Calculated properties

- ZnF2 (110) surface, ligand transfer F* + AlCl(CH3)2 → Cl* + AlF(CH3)2, which hands Cl to a top Zn atom (originally bonded to 5 F; already with 1 Cl in place of as many F), in-plane supercell area: 1.65 nm2: r2SCAN+rVV10 (remark: this method missed its lab check on barriers; a higher saddle may lie on the way; a lower path may exist; other bonds change too) activation barrier (from the start of the path) 0.37 eV, transition-state energy (relative to the separated reactants) -1.87 eV, reverse barrier (from the adsorbed products) 0.04 eV
- interstitial H near the interface of SiO2 on Si(001), 0.4 Å into the amorphous SiO2 from interface 1, bonded to 1 O at charge +1, bonded to 1 Si at charge -1: r2SCAN (remark: one site in one model; shallow levels aren't counted; its rebonding leaves an atom further out short of a bond) stable charge with the Fermi level at the VBM of Si 1 e, stable charge with the Fermi level at the CBM of Si -1 e
- gas-phase dissociative electron attachment e⁻ + Y(EtCp) → Y + EtCp⁻: CCSD(T)//ωB97X-D3(BJ) (remark: not checked against measurements; a ground state's spin is unsure; an atom's spin-orbit lowering may be too small) thermochemical threshold energy at 0 K 2.51 eV
- hydroxylated anatase TiO2(001) slab with 4.7 terminally bound OH per nm² of surface, Ti atom (in C12H21O2Ti; bonded to 2 O and 5 C, and to O of the surface) of the adsorbed product of the step O-H* + Ti(C5Me5)(OMe)3 → O-Ti(C5Me5)(OMe)2* + MeOH, surface concentration Γ = 0.78 nm⁻²: r2SCAN ΔSCF on r2SCAN+rVV10 geometries (remark: its lab check passed, but had no case like this; the real surface's full reconstruction is left out; its calibration, in a metal, may not carry over; the product may have lower forms; less sure for a transition metal in a compound) core-level Ti 2p3/2 binding energy (from the vacuum level of the adsorbate-free surface, calibrated to one measured line) 461.95 eV
- cobalt thermal ALD on Co(0001), metal precursor Co(CO)3(NO), co-reactant 1,3-C6H8 (1,3-cyclohexadiene), doses: 10 Pa for 2 s then 100 Pa for 10 s, with 5 s purges, chd: 1,3-cyclohexadiene: a mean-field microkinetic model on optB88-vdW//rev-vdW-DF2 (worse than guessing on published processes) (remark: this model missed its lab check; the model has no sink for the precursor's carbon, so any that stays limits growth; saturation is unsure, as dense layers rebuild the surface; no growth of Co, with solid C favoured; that may be false, as this functional puts deposition too far uphill; the precursor alone deposits more if its residues can form a compound) net Co growth per cycle (300 °C) 0.00 atoms/nm², net Co growth per cycle (400 °C) 0.00 atoms/nm²
- third transition state in the aqueous cleavage of the Zr-N bond of ZrF3-NH2 (a cluster model of the oxidised surface of a nitride of Zr) by HF2⁻, 3 further explicit waters, etchant at 1 mol/L, a path on which the metal first binds the new group; at this point: Zr-N breaks: ωB97M-V/SMD//B3LYP-D4 Zr-N Wiberg bond order (bond to the leaving group) 0.12, intrinsic atomic orbital charge on the central Zr 1.87 e, intrinsic atomic orbital charge on the leaving N -0.84 e
- interface-adjacent O vacancy for o-Hf0.5Zr0.5O2(100) on a-SiO2, distance from interface 1 into the amorphous SiO2: 0.6 Å: TASK (remark: one site in one model; shallow levels aren't counted; includes a wider rearrangement of the stack) stable charge with the Fermi level at the VBM of orthorhombic Hf0.5Zr0.5O2 2 e
- β-Si3N4(0001) with 6.0 OH and 6.0 NH per nm², after replacing 0.7 OH per nm² by Br, reaction OH(surface) + HBr(g) → Br(surface) + H2O(g), in-plane supercell area: 1.50 nm2: r2SCAN+rVV10 (remark: not checked against measurements; the starting surface has a lower form) mean reaction energy (from zero up to this coverage) 0.39 eV
- TiB2 (space group P6/mmm), Sn migration by the interstitial mechanism: r2SCAN (remark: not checked against measurements; a lower path may be missing) migration barrier (within the (001) plane) 3.53 eV, upper bound on the migration barrier (in all three dimensions) 4.71 eV, migration barrier as a true interstitial, never resting on a host atom's site 4.75 eV
- bare Ru(0001) surface, band of the skeletal bend at CH bonded to two C and Ru (mixed with the antisymmetric Ru-C stretch of CH bonded to two C and Ru; the 3rd highest in wavenumber of 4 such; 2 modes per cell) at the reacting site after the step RuCp2 → C10H9Ru* + H* (RuCp2 dissociates at a C-H bond of a ring), slab model with a cell area of 1.0 nm²: r2SCAN+rVV10 (remark: such values missed their lab check in r2SCAN+rVV10; the product may have lower forms) harmonic wavenumber of the band's lowest mode 606 cm-1, harmonic wavenumber of the band's highest mode 612 cm-1
- the gas-phase dissociation InH(NMe2)2 → InH(NMe2) + NMe2: CCSD(T)//ωB97X-D3(BJ) (remark: not checked against measurements) bond dissociation energy at 0 K 2.59 eV
- layered hexagonal (held flat) AlN with In on 4.17% of the cation sites and La on 4.17% of the cation sites, stress-free, one quasi-random Al44In2La2N48 cell: r2SCAN (remark: not checked against measurements) lattice constant a 3.349 Å, lattice constant c 4.294 Å
- the reaction AlH3(N(CH3)3)* → AlH3* + N(CH3)3* on Al-terminated Al3Ta(110) precovered with 5.7 I per nm², 1.4 nm² cell: harmonic transition-state theory on rev-vdW-DF2 (remark: this method missed its lab check on clean surfaces' barriers; the layer rearranges into a higher form than its reference, and a lower one may exist; an adsorbed state may be short-lived; the surface itself rearranges; only an estimate, as no saddle converged; may be too fast, as any rise to the separated fragments isn't counted) log10 of the forward rate constant in s⁻¹ (200 °C) 2.0, log10 of the forward rate constant in s⁻¹ (300 °C) 4.1, log10 of the forward rate constant in s⁻¹ (400 °C) 5.5
- the reaction SiH3N(CH3)2* → SiH2N(CH3)2* + H* on Ni/Si-terminated NiSi(111) precovered with 1.9 (Cp) per nm², 1.54 nm² cell: rev-vdW-DF2 (remark: the saddle has no imaginary mode on a rigid slab; the saddle is mainly another motion than the bond's breaking) Si-H distance in the transition state (breaking bond) 1.51 Å, net Bader charge on the adsorbate in the transition state -0.07 e, zero-point correction to the forward barrier -0.03 eV
- 4H-CSi, Al_Si-F_i associate, h configuration on the Si sublattice, M(q = 0) = 0 μ_B, M(q = -1) = 1 μ_B, with the q = 0 state metastable: r2SCAN (remark: a lower electronic state was found; one charge is never the lowest (negative U); the carrier changes its orbital on the way; one vibration describes it poorly; such barriers missed their lab check, and real ones can be far lower) classical capture barrier from the configuration-coordinate curves (hole capture at charge -1) 0.03 eV
- a-InZnO (In:Zn = 2:1), O atom (bonded to 3 In and 1 Zn at 2.07 to 2.14 Å), sample 6, generated by quenching, no defect introduced: r2SCAN (remark: such values missed their lab check; a learned potential made the glass) quadrupole coupling C_Q of ¹⁷O 3.24 MHz, field-gradient asymmetry η 0.83
- H interstitial in 3:1:2 (In:Si:Zn) amorphous In-Si-Zn oxide, charge: -1, H–Zn bonds: 1.60 Å and 1.67 Å, nearest O to H: 2.42 Å: r2SCAN (remark: a learned potential made the glass; this method's wavenumbers just missed their lab check) highest harmonic wavenumber of H 1959 cm-1, Bader charge of H -0.44 e
- rhombohedral FOY (space group R-3m, No. 166), Pb_Y defect: DD-RSH-CAM distance from the Pb atom to its nearest neighbour, O (charge +1) 2.05 Å, displacement of the Pb atom from the lattice site (charge +1) 0.14 Å, distance from the Pb atom to its nearest neighbour, O (charge -1) 2.33 Å, displacement of the Pb atom from the lattice site (charge -1) 0.03 Å
- wurtzite Al0.67Sc0.33N with Zn on 8.33% of the cation sites and Si on 8.33% of the cation sites, stress-free, one quasi-random Al24Sc16Si4Zn4N48 cell, uniform polarization reversal through the layered hexagonal structure: r2SCAN (remark: not checked against measurements) switching barrier 126.3 meV per formula unit, energy of the reversed state relative to the start, with the dopants left in place 3.6 meV per formula unit, spontaneous polarization (half the charge switched along c) 113.4 μC/cm²
- amorphous multicomponent oxide with In, Ga and Zn cations in a mole ratio of 1:4:1, Zn atom (bonded to 4 O; 3.55 Å from the defect) at an O vacancy (charge +2; the missing O was bonded to 1 In, 1 Ga and 1 Zn; nearest metals Ga at 2.0 Å, Zn at 2.3 Å, In at 2.8 Å, Ga at 3.1 Å and Zn at 3.1 Å): LAK on r2SCAN geometries (remark: such values missed their lab check; a learned potential made the glass; includes a lasting rearrangement of the glass; the sign means little, as η is near 1) quadrupole coupling C_Q of ⁶⁷Zn -20.4 MHz
- reaction Rh(acac)(cod)* + O* → Rh(CH3C(O)CHC(CH2)O)(cod)* + OH* on Rh(211), acac: acetylacetonate, cod: 1,5-cyclooctadiene: rev-vdW-DF2 (remark: the barrier may be too low, as DFT didn't follow the whole path; the barrier may be far too high, as the path may not begin at the reactant's lowest pose) H-O distance in the transition state (forming bond) 1.14 Å, magnitude of the transition state's imaginary frequency (rigid slab) 814 cm-1, net Bader charge on the adsorbate in the transition state -1.13 e, zero-point correction to the forward barrier -0.12 eV
- GeSe2 in the amorphous state, one HF molecule, site of lowest insertion energy in one supercell, nearest atom of the unperturbed glass 3.02 Å from its center, tightest contact H–Se 2.25 Å: r2SCAN+rVV10 (remark: not checked against measurements; a learned potential made the glass) solution energy (from the free gas, negative if bound) -0.44 eV, zero-point correction to the solution energy 0.04 eV
- interstitial H in amorphous In-Ga-Zn oxide (In:Ga:Zn = 1:1:4), 156-atom sample no. 6: r2SCAN + transition-state theory (remark: a learned potential made the glass; the activation energy is too high, to judge by measurements) log10 of the diffusivity's Arrhenius prefactor in cm²/s (charge +1, 100 to 400 °C) -0.7
- dissociation of adsorbed CH2NH2 into adsorbed CHNH2 and H on the Al/Ru-terminated RuAl(110) surface: RPBE//rev-vdW-DF2 activation barrier from the adsorbed reactant 0.38 eV